At the r2SCAN+rVV10//rev-vdW-DF2 level, MoF$_6$* + SiCl$_3$* → MoF$_5$* + SiCl$_3$F* on Mo$_5$Si$_3$(110) (Si termination) (remark: the same calculation in rev-vdW-DF2 missed its lab check; further bonds break past the saddle) shows an E$_a$ relative to separately adsorbed reactants of 1.80 eV. According to PBEsol on rescaled r2SCAN geometries, the Pt-C complex (substitutional Pt and off-center substitutional C on two Ni sites) in NiSi [Pnma] (MnP prototype, 96 sites in the supercell, d = 3.47 Å, site distance 3.34 Å, common host neighbours: 1, 4 Si + 1 Ni around C) (remark: not checked against measurements; may include binding to the vacancy beside C; the interaction reaches far, so further shells and periodic images may matter) has a binding energy E$_b$ (positive values indicate an attractive interaction) of 0.097 eV.